Simulation summary

4H-carborundum, C–O complex (C_i–O_i), 4H polytype, charge +2, Cs symmetry
functional: RPBE at r²SCAN's lattice
remark: further local modes may be missing
interatomic distance d_C–C from the defect C, averaged over 2 adjacent C atoms: 1.414 angstrom
O-C bond distance at the defect site: 1.464 angstrom